[PBEsol ΔSCF on r2SCAN+rVV10 geometries] clean Ta(110), surface Ta atom (bonded to 10 Ta, and to Cl of the adsorbate; level with the adsorbate-free surface's top heavy atom; one of 5 alike) beside the adsorbed product of the step SiH2Cl* → SiH2* + Cl* (earlier: SiH2Cl2 dissociates at its bond to Cl), coverage 0.81 per nm² (remark: its lab check passed, but had no case like this; the product may have lower forms): Ta 4f7/2 binding energy (referenced to the Fermi level, calibrated to one measured line) = 22.07 eV, Ta 4f7/2 core-level shift with respect to the substrate line = 0.50 eV
[RPBE ΔSCF on r2SCAN+rVV10 geometries] clean (100) facet of the cubic polymorph of TaN (distorted structure), surface Ta atom (bonded to 5 N, and to Ge of the adsorbate; 0.6 Å below the adsorbate-free surface's top heavy atom) beside reacted GeCl4 (split into Cl2Ge (on Ta) and 2 × Cl (on Ta)), coverage 0.65 per nm² (remark: its lab check passed, but had no case like this; the thin slab distorts; the surface is metastable, as it has a lower form; the slab is probably too thin, so it may be 0.4 eV off; its calibration, in a metal, may not carry over; other products may be lower): Ta 4f7/2 binding energy (referenced to the Fermi level, calibrated to one measured line) = 23.34 eV